bcc Tl (r2SCAN structure) was studied in HSE06 + Boltzmann transport with a constant mean free path (remark: the same calculation in r2SCAN missed its lab check; the lattice has imaginary phonons at 295 K in one or more functionals), where its initial slope dρ_H/dB of the ordinary Hall resistivity at 295 K (negative if electron-like) equals -0.567 ×10⁻¹⁰ m³/C.
Within HSE06 + Boltzmann transport with a constant relaxation time, CuAl2-type In2Ag (r2SCAN structure) (remark: the same calculation in r2SCAN missed its lab check on Hall coefficients for a constant mean free path; the mean Hall coefficient's sign depends on the scattering that is assumed) is found to have a low-field ordinary Hall constant at 295 K for a field applied along the a direction (positive if hole-like) of -0.331 ×10⁻¹⁰ m³/C, a R_H (ordinary, B → 0, B ∥ c, T = 295 K, negative if electron-like) of -1.10 ×10⁻¹⁰ m³/C and a direction-averaged ordinary low-field Hall coefficient R_H at 295 K (negative for electrons) of -0.587 ×10⁻¹⁰ m³/C.
Ni2YGe2 in I4/mmm (r2SCAN structure) was studied in r2SCAN + spin-orbit coupling + Boltzmann transport with a constant mean free path (remark: the same calculation in r2SCAN missed its lab check), where its low-field ordinary Hall constant at 295 K for a field applied along the a direction (positive if hole-like) equals 0.897 ×10⁻¹⁰ m³/C, its R_H (ordinary, B → 0, B ∥ c, T = 295 K, negative if electron-like) equals -1.05 ×10⁻¹⁰ m³/C and its direction-averaged ordinary low-field Hall coefficient R_H at 295 K (negative for electrons) equals 0.248 ×10⁻¹⁰ m³/C.
Pt2Ta in Cmcm (r2SCAN structure, axes c < b < a) was studied in PBEsol + Boltzmann transport with a constant mean free path (remark: the same calculation in r2SCAN missed its lab check), where its low-field ordinary Hall constant at 295 K for a field applied along the a direction (positive if hole-like) equals 2.47 ×10⁻¹⁰ m³/C, its normal Hall coefficient at 295 K (low field along b, negative for n-type conduction) equals 0.140 ×10⁻¹⁰ m³/C, its R_H (ordinary, B → 0, B ∥ c, T = 295 K, negative if electron-like) equals 1.07 ×10⁻¹⁰ m³/C and its direction-averaged ordinary low-field Hall coefficient R_H at 295 K (negative for electrons) equals 1.23 ×10⁻¹⁰ m³/C.
Within HSE06 + Boltzmann transport with a constant mean free path, NaGe6As6 in C2/m (r2SCAN structure, axes b < c < a) (remark: the same calculation in r2SCAN missed its lab check; a component's sign depends on the scattering that is assumed; so anisotropic that a polycrystal's value can lie far from the mean) is found to have a direction-averaged ordinary low-field Hall coefficient R_H at 295 K (negative for electrons) of -10.7 ×10⁻¹⁰ m³/C.
Nb3SnS6 in P63/mcm (r2SCAN structure) was studied in LAK + Boltzmann transport with a constant relaxation time (remark: the same calculation in r2SCAN missed its lab check on Hall coefficients for a constant mean free path; so anisotropic that a polycrystal's value can lie far from the mean; numerically unsure, as it hardly conducts in one direction), where its low-field ordinary Hall constant at 295 K for a field applied along the a direction (positive if hole-like) equals 6.53 ×10⁻¹⁰ m³/C, its R_H (ordinary, B → 0, B ∥ c, T = 295 K, negative if electron-like) equals 14.1 ×10⁻¹⁰ m³/C and its direction-averaged ordinary low-field Hall coefficient R_H at 295 K (negative for electrons) equals 9.05 ×10⁻¹⁰ m³/C.
Be5Au in F-43m (r2SCAN structure) was studied in PBEsol + Boltzmann transport with a constant relaxation time (remark: the same calculation in r2SCAN missed its lab check on Hall coefficients for a constant mean free path), where its initial slope dρ_H/dB of the ordinary Hall resistivity at 295 K (negative if electron-like) equals -1.12 ×10⁻¹⁰ m³/C.
Within LAK + Boltzmann transport with a constant relaxation time, InPd2La2 in P4/mbm (r2SCAN structure) (remark: the same calculation in r2SCAN missed its lab check on Hall coefficients for a constant mean free path; the mean Hall coefficient's sign depends on the scattering that is assumed) is found to have a low-field ordinary Hall constant at 295 K for a field applied along the a direction (positive if hole-like) of -0.977 ×10⁻¹⁰ m³/C, a R_H (ordinary, B → 0, B ∥ c, T = 295 K, negative if electron-like) of -0.883 ×10⁻¹⁰ m³/C and a direction-averaged ordinary low-field Hall coefficient R_H at 295 K (negative for electrons) of -0.946 ×10⁻¹⁰ m³/C.
Li3Zn2Sn4 in P63/mmc (r2SCAN structure) was studied in r2SCAN + Boltzmann transport with a constant mean free path (remark: this method missed its lab check), where its low-field ordinary Hall constant at 295 K for a field applied along the a direction (positive if hole-like) equals 11.4 ×10⁻¹⁰ m³/C, its R_H (ordinary, B → 0, B ∥ c, T = 295 K, negative if electron-like) equals 13.8 ×10⁻¹⁰ m³/C and its direction-averaged ordinary low-field Hall coefficient R_H at 295 K (negative for electrons) equals 12.2 ×10⁻¹⁰ m³/C.
Within r2SCAN + Boltzmann transport with a constant relaxation time, NiZrSb in Pnma (r2SCAN structure, axes b < a < c) (remark: this method missed its lab check on Hall coefficients for a constant mean free path) is found to have a low-field ordinary Hall constant at 295 K for a field applied along the a direction (positive if hole-like) of 6.79 ×10⁻¹⁰ m³/C, a normal Hall coefficient at 295 K (low field along b, negative for n-type conduction) of 2.93 ×10⁻¹⁰ m³/C, a R_H (ordinary, B → 0, B ∥ c, T = 295 K, negative if electron-like) of 4.17 ×10⁻¹⁰ m³/C and a direction-averaged ordinary low-field Hall coefficient R_H at 295 K (negative for electrons) of 4.62 ×10⁻¹⁰ m³/C.
Within PBEsol + Boltzmann transport with electron-phonon scattering, L21 GaHfNi2 (remark: the same calculation in r2SCAN missed its lab check on Hall coefficients for a constant mean free path) is found to have an initial slope dρ_H/dB of the ordinary Hall resistivity at 295 K (negative if electron-like) of -0.724 ×10⁻¹⁰ m³/C and a lattice-scattering-limited Hall mobility at 295 K of 1.1 cm²/(V s).
Within r2SCAN + Boltzmann transport with a constant mean free path, cementite-type Pd3P (r2SCAN structure, axes c < a < b) (remark: this method missed its lab check; the bands' parts of the mean Hall coefficient nearly cancel, so unequal scattering could change even its sign) is found to have a low-field ordinary Hall constant at 295 K for a field applied along the a direction (positive if hole-like) of 0.707 ×10⁻¹⁰ m³/C, a normal Hall coefficient at 295 K (low field along b, negative for n-type conduction) of -1.73 ×10⁻¹⁰ m³/C, a R_H (ordinary, B → 0, B ∥ c, T = 295 K, negative if electron-like) of -0.969 ×10⁻¹⁰ m³/C and a direction-averaged ordinary low-field Hall coefficient R_H at 295 K (negative for electrons) of -0.664 ×10⁻¹⁰ m³/C.
Within LAK + Boltzmann transport with a constant relaxation time, IrGe4 in P3121 (r2SCAN structure) (remark: the same calculation in r2SCAN missed its lab check on Hall coefficients for a constant mean free path; so anisotropic that a polycrystal's value can lie far from the mean) is found to have a low-field ordinary Hall constant at 295 K for a field applied along the a direction (positive if hole-like) of 11.5 ×10⁻¹⁰ m³/C, a R_H (ordinary, B → 0, B ∥ c, T = 295 K, negative if electron-like) of 21.8 ×10⁻¹⁰ m³/C and a direction-averaged ordinary low-field Hall coefficient R_H at 295 K (negative for electrons) of 15.0 ×10⁻¹⁰ m³/C.
A15 Nb3Si in Pm-3n (r2SCAN structure) was studied in PBEsol + Boltzmann transport with a constant relaxation time (remark: the same calculation in r2SCAN missed its lab check on Hall coefficients for a constant mean free path; the lattice has imaginary phonons at 295 K in one or more functionals), where its initial slope dρ_H/dB of the ordinary Hall resistivity at 295 K (negative if electron-like) equals 1.16 ×10⁻¹⁰ m³/C.
Within r2SCAN + spin-orbit coupling + Boltzmann transport with a constant relaxation time, B2 TlMg (r2SCAN structure) (remark: the same calculation in r2SCAN missed its lab check on Hall coefficients for a constant mean free path) is found to have an initial slope dρ_H/dB of the ordinary Hall resistivity at 295 K (negative if electron-like) of -0.231 ×10⁻¹⁰ m³/C.
Within HSE06 + Boltzmann transport with a constant relaxation time, ScAu4 in I4/m (r2SCAN structure) (remark: the same calculation in r2SCAN missed its lab check on Hall coefficients for a constant mean free path; a component's sign depends on the scattering that is assumed) is found to have a low-field ordinary Hall constant at 295 K for a field applied along the a direction (positive if hole-like) of 1.84 ×10⁻¹⁰ m³/C, a R_H (ordinary, B → 0, B ∥ c, T = 295 K, negative if electron-like) of -1.56 ×10⁻¹⁰ m³/C and a direction-averaged ordinary low-field Hall coefficient R_H at 295 K (negative for electrons) of 0.706 ×10⁻¹⁰ m³/C.
Within HSE06 + Boltzmann transport with a constant relaxation time, NiNbB2 in Pnma (r2SCAN structure, axes b < a < c) (remark: the same calculation in r2SCAN missed its lab check on Hall coefficients for a constant mean free path; so anisotropic that a polycrystal's value can lie far from the mean) is found to have a low-field ordinary Hall constant at 295 K for a field applied along the a direction (positive if hole-like) of -5.58 ×10⁻¹⁰ m³/C, a normal Hall coefficient at 295 K (low field along b, negative for n-type conduction) of 6.69 ×10⁻¹⁰ m³/C, a R_H (ordinary, B → 0, B ∥ c, T = 295 K, negative if electron-like) of 1.16 ×10⁻¹⁰ m³/C and a direction-averaged ordinary low-field Hall coefficient R_H at 295 K (negative for electrons) of 0.757 ×10⁻¹⁰ m³/C.
Within PBEsol + Boltzmann transport with a constant mean free path, Li in Im-3m (r2SCAN structure) (remark: the same calculation in r2SCAN missed its lab check) is found to have an initial slope dρ_H/dB of the ordinary Hall resistivity at 295 K (negative if electron-like) of -1.31 ×10⁻¹⁰ m³/C.
Within LAK + Boltzmann transport with a constant relaxation time, fcc Cu (r2SCAN structure) (remark: the same calculation in r2SCAN missed its lab check on Hall coefficients for a constant mean free path) is found to have an initial slope dρ_H/dB of the ordinary Hall resistivity at 295 K (negative if electron-like) of -0.444 ×10⁻¹⁰ m³/C.
Within PBEsol + Boltzmann transport with a constant relaxation time, In2IrBa in Cmcm (r2SCAN structure, axes a < c < b) (remark: the same calculation in r2SCAN missed its lab check on Hall coefficients for a constant mean free path; a component's sign depends on the scattering that is assumed; so anisotropic that a polycrystal's value can lie far from the mean) is found to have a low-field ordinary Hall constant at 295 K for a field applied along the a direction (positive if hole-like) of 0.185 ×10⁻¹⁰ m³/C, a normal Hall coefficient at 295 K (low field along b, negative for n-type conduction) of 4.37 ×10⁻¹⁰ m³/C, a R_H (ordinary, B → 0, B ∥ c, T = 295 K, negative if electron-like) of 2.64 ×10⁻¹⁰ m³/C and a direction-averaged ordinary low-field Hall coefficient R_H at 295 K (negative for electrons) of 2.40 ×10⁻¹⁰ m³/C.
Within r2SCAN + spin-orbit coupling + Boltzmann transport with a constant mean free path, Al6Re in Cmcm (r2SCAN structure, axes b < a < c) (remark: the same calculation in r2SCAN missed its lab check; the mean Hall coefficient's sign depends on the scattering that is assumed; so anisotropic that a polycrystal's value can lie far from the mean) is found to have a low-field ordinary Hall constant at 295 K for a field applied along the a direction (positive if hole-like) of 0.649 ×10⁻¹⁰ m³/C, a normal Hall coefficient at 295 K (low field along b, negative for n-type conduction) of -1.50 ×10⁻¹⁰ m³/C, a R_H (ordinary, B → 0, B ∥ c, T = 295 K, negative if electron-like) of 1.18 ×10⁻¹⁰ m³/C and a direction-averaged ordinary low-field Hall coefficient R_H at 295 K (negative for electrons) of 0.108 ×10⁻¹⁰ m³/C.
Within PBEsol + Boltzmann transport with a constant mean free path, Au3Zr in Pmmn (r2SCAN structure, axes a < c < b) (remark: the same calculation in r2SCAN missed its lab check; the mean Hall coefficient's sign depends on the scattering that is assumed; so anisotropic that a polycrystal's value can lie far from the mean) is found to have a low-field ordinary Hall constant at 295 K for a field applied along the a direction (positive if hole-like) of -0.728 ×10⁻¹⁰ m³/C, a normal Hall coefficient at 295 K (low field along b, negative for n-type conduction) of 0.395 ×10⁻¹⁰ m³/C, a R_H (ordinary, B → 0, B ∥ c, T = 295 K, negative if electron-like) of 0.589 ×10⁻¹⁰ m³/C and a direction-averaged ordinary low-field Hall coefficient R_H at 295 K (negative for electrons) of 0.085 ×10⁻¹⁰ m³/C.
cubic Laves phase W2Zr (r2SCAN structure) was studied in HSE06 + Boltzmann transport with a constant mean free path (remark: the same calculation in r2SCAN missed its lab check; the mean Hall coefficient's sign depends on the scattering that is assumed), where its initial slope dρ_H/dB of the ordinary Hall resistivity at 295 K (negative if electron-like) equals -3.49 ×10⁻¹⁰ m³/C.
ReSi in P213 (r2SCAN structure) was studied in LAK + Boltzmann transport with a constant relaxation time (remark: the same calculation in r2SCAN missed its lab check on Hall coefficients for a constant mean free path; the mean Hall coefficient's sign depends on the scattering that is assumed), where its initial slope dρ_H/dB of the ordinary Hall resistivity at 295 K (negative if electron-like) equals -0.377 ×10⁻¹⁰ m³/C.
MnP-type RhSi (r2SCAN structure, axes b < a < c) was studied in r2SCAN + Boltzmann transport with a constant relaxation time (remark: this method missed its lab check on Hall coefficients for a constant mean free path; the mean Hall coefficient's sign depends on the scattering that is assumed; so anisotropic that a polycrystal's value can lie far from the mean), where its low-field ordinary Hall constant at 295 K for a field applied along the a direction (positive if hole-like) equals 3.08 ×10⁻¹⁰ m³/C, its normal Hall coefficient at 295 K (low field along b, negative for n-type conduction) equals 0.047 ×10⁻¹⁰ m³/C, its R_H (ordinary, B → 0, B ∥ c, T = 295 K, negative if electron-like) equals 4.18 ×10⁻¹⁰ m³/C and its direction-averaged ordinary low-field Hall coefficient R_H at 295 K (negative for electrons) equals 2.44 ×10⁻¹⁰ m³/C.
Within r2SCAN + spin-orbit coupling + Boltzmann transport with a constant relaxation time, antiperovskite InNi3N (r2SCAN structure) (remark: the same calculation in r2SCAN missed its lab check on Hall coefficients for a constant mean free path) is found to have an initial slope dρ_H/dB of the ordinary Hall resistivity at 295 K (negative if electron-like) of 7.94 ×10⁻¹⁰ m³/C.
Within PBEsol + Boltzmann transport with a constant relaxation time, r-Al2Ti (r2SCAN structure) (remark: the same calculation in r2SCAN missed its lab check on Hall coefficients for a constant mean free path; so anisotropic that a polycrystal's value can lie far from the mean) is found to have a low-field ordinary Hall constant at 295 K for a field applied along the a direction (positive if hole-like) of -0.648 ×10⁻¹⁰ m³/C, a R_H (ordinary, B → 0, B ∥ c, T = 295 K, negative if electron-like) of -6.10 ×10⁻¹⁰ m³/C and a direction-averaged ordinary low-field Hall coefficient R_H at 295 K (negative for electrons) of -2.46 ×10⁻¹⁰ m³/C.
Within PBEsol + Boltzmann transport with a constant relaxation time, Pt5Ga3 in Cmmm (r2SCAN structure, axes c < a < b) (remark: the same calculation in r2SCAN missed its lab check on Hall coefficients for a constant mean free path; the lattice has imaginary phonons at 295 K in one or more functionals; so anisotropic that a polycrystal's value can lie far from the mean) is found to have a low-field ordinary Hall constant at 295 K for a field applied along the a direction (positive if hole-like) of -0.996 ×10⁻¹⁰ m³/C, a normal Hall coefficient at 295 K (low field along b, negative for n-type conduction) of -1.99 ×10⁻¹⁰ m³/C, a R_H (ordinary, B → 0, B ∥ c, T = 295 K, negative if electron-like) of -0.454 ×10⁻¹⁰ m³/C and a direction-averaged ordinary low-field Hall coefficient R_H at 295 K (negative for electrons) of -1.15 ×10⁻¹⁰ m³/C.
Within r2SCAN + Boltzmann transport with a constant relaxation time, PdCaSi in P21/c (r2SCAN structure, axes b < a < c) (remark: this method missed its lab check on Hall coefficients for a constant mean free path; a component's sign depends on the scattering that is assumed) is found to have a direction-averaged ordinary low-field Hall coefficient R_H at 295 K (negative for electrons) of 6.84 ×10⁻¹⁰ m³/C.
Within PBEsol + Boltzmann transport with a constant mean free path, Ag5Ba in P6/mmm (r2SCAN structure) (remark: the same calculation in r2SCAN missed its lab check; a component's sign depends on the scattering that is assumed; so anisotropic that a polycrystal's value can lie far from the mean) is found to have a low-field ordinary Hall constant at 295 K for a field applied along the a direction (positive if hole-like) of -1.74 ×10⁻¹⁰ m³/C, a R_H (ordinary, B → 0, B ∥ c, T = 295 K, negative if electron-like) of -5.55 ×10⁻¹⁰ m³/C and a direction-averaged ordinary low-field Hall coefficient R_H at 295 K (negative for electrons) of -3.01 ×10⁻¹⁰ m³/C.
Zn2SrGe2 in I4/mmm (r2SCAN structure) was studied in PBEsol + Boltzmann transport with a constant mean free path (remark: the same calculation in r2SCAN missed its lab check), where its low-field ordinary Hall constant at 295 K for a field applied along the a direction (positive if hole-like) equals 6.21 ×10⁻¹⁰ m³/C, its R_H (ordinary, B → 0, B ∥ c, T = 295 K, negative if electron-like) equals -1.25 ×10⁻¹⁰ m³/C and its direction-averaged ordinary low-field Hall coefficient R_H at 295 K (negative for electrons) equals 3.72 ×10⁻¹⁰ m³/C.
Within HSE06 + Boltzmann transport with a constant mean free path, ZrSb in P213 (r2SCAN structure) (remark: the same calculation in r2SCAN missed its lab check; the mean Hall coefficient's sign depends on the scattering that is assumed) is found to have an initial slope dρ_H/dB of the ordinary Hall resistivity at 295 K (negative if electron-like) of 1.12 ×10⁻¹⁰ m³/C.